Calculated properties

r2SCAN meta-GGA predicts that SnCaLi (space group P-6m2) has a worst-axis ρ_0λ of 47.5 ×10⁻¹⁶ Ω m².
r2SCAN meta-GGA gives Al2Pt3Rh (space group Pmc2_1) an imaginary part of the interband dielectric function at 0.5 eV of 78, an imaginary part of the interband dielectric function at 0.75 eV of 45, an imaginary part of the interband dielectric function at 1 eV of 44, an imaginary part of the interband dielectric function at 1.25 eV of 30, an imaginary part of the interband dielectric function at 1.5 eV of 31 and an imaginary part of the interband dielectric function at 2 eV of 24.
r2SCAN meta-GGA predicts that CoFe2V2 (space group Cmcm) has a magnetic moment per atom of 0.9 μB per atom.
r2SCAN meta-GGA gives PaBaCsO4 (space group I4mm) a mean atoms-in-molecules (AIM) basin volume for Cs of 32.1 Å^3, a mean atoms-in-molecules (AIM) basin volume for Ba of 27.1 Å^3, a mean atoms-in-molecules (AIM) basin volume for Pa of 15.5 Å^3 and a mean atoms-in-molecules (AIM) basin volume for O of 16.1 Å^3.
r2SCAN meta-GGA gives YbTlCs2F6 (space group Fm-3m) a F-site V_zz of 1.53 ×10²¹ V/m² and an asymmetry parameter of the electric field gradient at F of 0.14.
r2SCAN shifted to the HSE06 gap predicts that GaBiO3 (space group Pnma) has a n (E ∥ a, λ = 589 nm) of 2.48, a refractive index n_b at 589 nm of 2.52 and an index of refraction for c-polarized light (589 nm) of 2.52.
r2SCAN+rVV10 gives Cs4NiAs2 (space group R-3m) an effective mass of electrons in the (001) plane of 4.2 m_0 and an electron effective mass m_e* along the c direction of 1.8 m_0.
r2SCAN meta-GGA gives WNi6Ir (space group Fmmm) an absorption cross section per particle volume (C_abs/V) for a small sphere immersed in water, 400 to 700 nm of 10 μm²/μm³ and an absorption cross section per particle volume (C_abs/V) for a small sphere immersed in water, 700 to 1350 nm of 2.7 μm²/μm³.
r2SCAN meta-GGA gives AgPd3Fe2 (space group P4/mmm) an average Bader charge of Fe of 0.64 e, an average Bader charge of Pd of -0.45 e and an average Bader charge of Ag of 0.08 e.
r2SCAN meta-GGA predicts that GaRh5Y5 (space group Cmcm) has an enthalpy of formation of -0.9 eV atom⁻¹.
r2SCAN+rVV10 gives NiNb2Te2Se4 (space group C2/m) a nickel 3d density of states at the Fermi energy per eV per nickel atom of 0.25, a niobium 4d density of states at the Fermi energy per eV per niobium atom of 0.49, a tellurium 5s density of states at the Fermi energy per eV per tellurium atom of 0.003, a tellurium 5p density of states at the Fermi energy per eV per tellurium atom of 0.14 and a selenium 4p density of states at the Fermi energy per eV per selenium atom of 0.14.
r2SCAN meta-GGA gives Pd3FeSc4 (space group P4/mmm) (remark: metallic, and in good metals electrons carry most of the heat) a bulk-to-shear modulus ratio of 3.32, a longitudinal sound velocity of 4.61 km/s, a S-wave velocity V_S of 2.14 km/s, an average elastic wave velocity v_m of 2.41 km/s, a Debye temperature θ_D of 276 K and a κ_min of 0.73 W/(m·K).